DFT results

a-In-Zn-O (cation ratio In:Zn = 2:1), O atom (bonded to 3 In at 2.08 to 2.14 Å), pristine, quenched model 4 by r2SCAN with semicore states (remark: such values missed their lab check; a learned potential made the glass) -> ¹⁷O NMR quadrupolar coupling parameter C_Q 5.44 MHz
amorphous 3:2:1 indium-gallium-zinc oxide, O atom (bonded to 2 In and 1 Ga at 1.91 to 2.09 Å), pristine, quenched model 6 by r2SCAN with semicore states (remark: such values missed their lab check; a learned potential made the glass) -> ¹⁷O NMR quadrupolar coupling parameter C_Q 5.72 MHz
a-In-Ga-O (cation ratio In:Ga = 1:2), O atom (bonded to 1 In and 2 Ga; 3.94 Å from the defect) at an O vacancy (charge +2; the missing O was bonded to 2 In and 2 Ga; nearest metals Ga at 2.3 Å, In at 2.4 Å, Ga at 2.4 Å, In at 2.4 Å and Ga at 3.3 Å) by HSE06 on r2SCAN geometries (remark: such values missed their lab check; a learned potential made the glass) -> ¹⁷O NMR quadrupolar coupling parameter C_Q 6.37 MHz
non-crystalline InGaZnO4 formed by cooling at 3 kelvin per picosecond, O atom (bonded to 1 Ga and 2 Zn; 3.71 Å from the defect) at interstitial H (charge +1; as a hydroxyl; nearest metals Ga at 2.5 Å, In at 2.7 Å, Ga at 2.9 Å, In at 3.1 Å and Zn at 3.1 Å) by r2SCAN (remark: such values missed their lab check; a learned potential made the glass) -> ¹⁷O NMR quadrupolar coupling parameter C_Q 3.34 MHz, η_Q 0.26
amorphous In2O3, O atom (bonded to 3 In; 3.83 Å from the defect) at an O vacancy (charge +2; the missing O was bonded to 4 In; nearest metals In at 2.2 Å, In at 2.6 Å, In at 2.7 Å, In at 2.8 Å and In at 3.6 Å) by HSE06 on r2SCAN geometries (remark: such values missed their lab check; a learned potential made the glass; includes a lasting rearrangement of the glass) -> ¹⁷O NMR quadrupolar coupling parameter C_Q 5.78 MHz
amorphous Ga-Zn oxide (Ga:Zn = 1:5), O atom (bonded to 4 Zn; 3.52 Å from the defect) at interstitial H (charge -1; as H on metal; nearest metals Zn at 1.6 Å, Zn at 1.8 Å, Zn at 3.0 Å, Zn at 3.0 Å and Zn at 3.2 Å) by r2SCAN (remark: such values missed their lab check; a learned potential made the glass; usually not the lowest form at this charge) -> ¹⁷O NMR quadrupolar coupling parameter C_Q 3.03 MHz, η_Q 0.36
amorphous In-Ga oxide (In:Ga = 2:1), O atom (bonded to 3 In and 1 Ga; 3.20 Å from the defect) at an O vacancy (charge 0; the missing O was bonded to 2 In and 1 Ga; nearest metals Ga at 1.6 Å, In at 1.9 Å, In at 2.6 Å, Ga at 3.1 Å and In at 3.6 Å) by HSE06 on r2SCAN geometries (remark: such values missed their lab check; a learned potential made the glass) -> ¹⁷O NMR quadrupolar coupling parameter C_Q 2.69 MHz
amorphous In-Ga-Zn oxide (In:Ga:Zn = 2:1:3), O atom (bonded to 2 In, 1 Ga and 1 Zn; 3.05 Å from the defect) at interstitial H (charge -1; as a hydroxyl; nearest metals Zn at 2.4 Å, Zn at 2.5 Å, Ga at 2.5 Å, In at 2.8 Å and Ga at 3.0 Å) by HSE06 on r2SCAN geometries (remark: such values missed their lab check; a learned potential made the glass; metals trap two of the electrons, and in HSE06 such forms are almost never as stable as charge +1; includes a lasting rearrangement of the glass) -> ¹⁷O NMR quadrupolar coupling parameter C_Q 2.66 MHz
a-In-Zn-O (cation ratio In:Zn = 1:5), O atom (bonded to 1 In and 2 Zn; to 1 In and 3 Zn without the defect; 1.47 Å from the defect) at interstitial H (charge +1; as a hydroxyl; nearest metals Zn at 2.3 Å, Zn at 2.3 Å, Zn at 2.6 Å, Zn at 2.6 Å and Zn at 2.7 Å) by r2SCAN (remark: such values missed their lab check; a learned potential made the glass) -> ¹⁷O NMR quadrupolar coupling parameter C_Q 2.28 MHz, η_Q 0.82
a-In-Zn-O (cation ratio In:Zn = 5:1), O atom (bonded to 4 In at 2.05 to 2.28 Å), pristine, quenched model 6 by LAK on r2SCAN geometries (remark: such values missed their lab check; a learned potential made the glass) -> ¹⁷O NMR quadrupolar coupling parameter C_Q 1.88 MHz
a-In-Ga-O (cation ratio In:Ga = 1:5), O atom (bonded to 1 In and 2 Ga; 3.50 Å from the defect) at interstitial H (charge -1; as a hydroxyl; nearest metals Ga at 2.2 Å, Ga at 2.4 Å, In at 2.7 Å, In at 3.0 Å and Ga at 3.2 Å) by LAK on r2SCAN geometries (remark: such values missed their lab check; a learned potential made the glass; metals trap two of the electrons, and in HSE06 such forms are almost never as stable as charge +1; includes a lasting rearrangement of the glass) -> ¹⁷O NMR quadrupolar coupling parameter C_Q 3.83 MHz
a-In-Ga-O (cation ratio In:Ga = 1:1), O atom (of a hydroxyl; neighbours Ga at 2.12 Å (which has 4 O), In at 2.15 Å (6 O), In at 2.24 Å (6 O); H at 0.978 Å; 0.98 Å from the defect) at an O vacancy holding two H (charge +2; as one H on metal and a hydroxyl; the missing O was bonded to 2 In and 2 Ga; nearest metals Ga at 2.0 Å, In at 2.3 Å, Ga at 2.3 Å, In at 3.0 Å and In at 3.3 Å) by r2SCAN (remark: such values missed their lab check; a learned potential made the glass) -> ¹⁷O NMR quadrupolar coupling parameter C_Q -5.29 MHz, η_Q 0.52
amorphous 1:2:1 indium-gallium-zinc oxide, O atom (bonded to 3 Ga at 1.86 to 1.92 Å), pristine, quenched model 6 by r2SCAN with semicore states (remark: such values missed their lab check; a learned potential made the glass) -> ¹⁷O NMR quadrupolar coupling parameter C_Q 6.18 MHz
amorphous 1:4:1 indium-gallium-zinc oxide, O atom (bonded to 1 In and 3 Ga; 3.17 Å from the defect) at an O vacancy (charge +2; the missing O was bonded to 1 In, 1 Ga and 1 Zn; nearest metals Zn at 2.2 Å, In at 2.4 Å, Ga at 2.7 Å, Ga at 3.2 Å and Ga at 3.8 Å) by HSE06 on r2SCAN geometries (remark: such values missed their lab check; a learned potential made the glass; the sign means little, as η is near 1) -> ¹⁷O NMR quadrupolar coupling parameter C_Q 2.39 MHz
amorphous Ga-Zn oxide (Ga:Zn = 2:1), O atom (bonded to 3 Ga; 3.13 Å from the defect) at interstitial H (charge +1; as a hydroxyl; nearest metals Ga at 2.2 Å, Ga at 2.4 Å, Ga at 2.6 Å, Ga at 3.1 Å and Zn at 3.3 Å) by HSE06 on r2SCAN geometries (remark: such values missed their lab check; a learned potential made the glass) -> ¹⁷O NMR quadrupolar coupling parameter C_Q 5.35 MHz
a-Ga-Zn-O (cation ratio Ga:Zn = 5:1), O atom (bonded to 3 Ga; 2.77 Å from the defect) (the higher in coupling of 2 such) at an O vacancy holding one H (charge +1; as H on metal; the missing O was bonded to 2 Ga and 1 Zn; nearest metals Ga at 2.0 Å, Ga at 2.0 Å, Zn at 2.6 Å, Ga at 3.1 Å and Ga at 3.3 Å) by LAK on r2SCAN geometries (remark: such values missed their lab check; a learned potential made the glass) -> ¹⁷O NMR quadrupolar coupling parameter C_Q 5.75 MHz
amorphous In-Ga-Zn oxide (In:Ga:Zn = 3:1:1), O atom (neighbours Ga at 1.88 Å (which has 4 O), Zn at 2.14 Å (4 O), In at 2.14 Å (5 O), In at 2.18 Å (6 O); 2.6 Å from the defect) at an O vacancy (charge 0; the missing O was bonded to 2 In and 2 Zn; nearest metals Zn at 1.4 Å, Zn at 1.5 Å, In at 2.4 Å, In at 2.6 Å and Zn at 3.6 Å) by r2SCAN (remark: such values missed their lab check; a learned potential made the glass) -> ¹⁷O NMR quadrupolar coupling parameter C_Q 3.17 MHz, η_Q 0.70
a-Ga-Zn-O (cation ratio Ga:Zn = 1:1), O atom (bonded to 2 Ga and 1 Zn; 3.86 Å from the defect) at interstitial H (charge +1; as a hydroxyl; nearest metals Zn at 2.3 Å, Zn at 2.4 Å, Zn at 2.4 Å, Zn at 2.6 Å and Ga at 3.6 Å) by LAK on r2SCAN geometries (remark: such values missed their lab check; a learned potential made the glass) -> ¹⁷O NMR quadrupolar coupling parameter C_Q 5.34 MHz
amorphous 4:1:1 indium-gallium-zinc oxide, O atom (bonded to 3 In and 1 Zn; 3.57 Å from the defect) at an O vacancy (charge 0; the missing O was bonded to 2 In and 1 Ga; nearest metals Ga at 1.6 Å, In at 1.8 Å, In at 2.5 Å, In at 3.3 Å and In at 3.5 Å) by r2SCAN (remark: such values missed their lab check; a learned potential made the glass) -> ¹⁷O NMR quadrupolar coupling parameter C_Q 1.07 MHz, η_Q 0.32
amorphous 1:3:2 indium-gallium-zinc oxide, O atom (bonded to 2 Ga and 1 Zn; 3.71 Å from the defect) at an O vacancy with one H 2.2 Å away (charge -1; as H on metal; the missing O was bonded to 3 Ga; the metals nearest to the vacant site are Ga at 1.6 Å, Ga at 1.6 Å, Ga at 2.5 Å, Ga at 3.2 Å and Ga at 3.3 Å) by r2SCAN (remark: such values missed their lab check; a learned potential made the glass; metals trap two of the electrons, and in HSE06 such forms are almost never as stable as charge +1) -> ¹⁷O NMR quadrupolar coupling parameter C_Q 5.77 MHz, η_Q 0.23
amorphous 2:3:1 indium-gallium-zinc oxide, O atom (bonded to 2 In and 2 Ga at 1.89 to 2.40 Å), pristine, quenched model 6 by LAK on r2SCAN geometries (remark: such values missed their lab check; a learned potential made the glass) -> ¹⁷O NMR quadrupolar coupling parameter C_Q 3.98 MHz
a-In-Zn-O (cation ratio In:Zn = 1:1), O atom (bonded to 1 In and 2 Zn at 1.92 to 2.06 Å), pristine, quenched model 7 by LAK on r2SCAN geometries (remark: such values missed their lab check; a learned potential made the glass) -> ¹⁷O NMR quadrupolar coupling parameter C_Q 3.23 MHz
am-Ga2O3, O atom (bonded to 3 Ga; 3.68 Å from the defect) at an O vacancy with one H 3.0 Å away (charge -1; as H on metal; the missing O was bonded to 3 Ga; the metals nearest to the vacant site are Ga at 1.0 Å, Ga at 1.8 Å, Ga at 2.5 Å, Ga at 3.0 Å and Ga at 3.2 Å) by LAK on r2SCAN geometries (remark: such values missed their lab check; a learned potential made the glass; metals trap two of the electrons; includes a lasting rearrangement of the glass; the sign means little, as η is near 1) -> ¹⁷O NMR quadrupolar coupling parameter C_Q -3.95 MHz
a-In-Ga-O (cation ratio In:Ga = 3:1), O atom (bonded to 3 In and 1 Ga; 1.98 Å from the defect) at interstitial H (charge +1; as a hydroxyl; nearest metals Ga at 2.2 Å, In at 2.6 Å, In at 3.0 Å, Ga at 3.1 Å and In at 3.2 Å) by LAK on r2SCAN geometries (remark: such values missed their lab check; a learned potential made the glass) -> ¹⁷O NMR quadrupolar coupling parameter C_Q -2.51 MHz
amorphous In-Ga-Zn oxide (In:Ga:Zn = 2:1:2), O atom (bonded to 1 In and 3 Zn; 2.68 Å from the defect) at an O vacancy holding one H (charge +1; as H on metal; the missing O was bonded to 1 In and 3 Zn; nearest metals Zn at 1.9 Å, Zn at 2.3 Å, Zn at 2.5 Å, In at 2.8 Å and Zn at 3.8 Å) by HSE06 on r2SCAN geometries (remark: such values missed their lab check; a learned potential made the glass) -> ¹⁷O NMR quadrupolar coupling parameter C_Q 3.03 MHz
a-In-Zn-O (cation ratio In:Zn = 1:3), O atom (bonded to 4 Zn; 3.74 Å from the defect) at an O vacancy with one H 2.1 Å away (charge -1; as H on metal; the missing O was bonded to 2 In and 2 Zn; the metals nearest to the vacant site are Zn at 1.7 Å, In at 2.0 Å, Zn at 2.3 Å, In at 2.6 Å and Zn at 2.6 Å) by HSE06 on r2SCAN geometries (remark: such values missed their lab check; a learned potential made the glass; it may ionize in a larger cell; metals trap two of the electrons, and in HSE06 such forms are almost never as stable as charge +1) -> ¹⁷O NMR quadrupolar coupling parameter C_Q 3.24 MHz
a-Ga-Zn-O (cation ratio Ga:Zn = 1:2), O atom (bonded to 1 Ga and 3 Zn; 3.37 Å from the defect) at an O vacancy (charge 0; the missing O was bonded to 2 Ga and 1 Zn; nearest metals Zn at 1.5 Å, Ga at 1.9 Å, Ga at 2.4 Å, Zn at 3.2 Å and Zn at 3.4 Å) by HSE06 on r2SCAN geometries (remark: such values missed their lab check; a learned potential made the glass) -> ¹⁷O NMR quadrupolar coupling parameter C_Q 2.01 MHz
amorphous 1:1:4 indium-gallium-zinc oxide, O atom (bonded to 1 In and 2 Zn at 1.92 to 2.06 Å), pristine, quenched model 5 by LAK on r2SCAN geometries (remark: such values missed their lab check; a learned potential made the glass) -> ¹⁷O NMR quadrupolar coupling parameter C_Q 3.54 MHz
amorphous 1:3:6 indium-gallium-zinc oxide, O atom (bonded to 2 Ga and 2 Zn; 3.18 Å from the defect) at an O vacancy (charge 0; the missing O was bonded to 2 Ga and 1 Zn; nearest metals Ga at 1.5 Å, Ga at 1.6 Å, Zn at 2.4 Å, Ga at 3.3 Å and Zn at 3.5 Å) by r2SCAN (remark: such values missed their lab check; a learned potential made the glass) -> ¹⁷O NMR quadrupolar coupling parameter C_Q 2.36 MHz, η_Q 0.26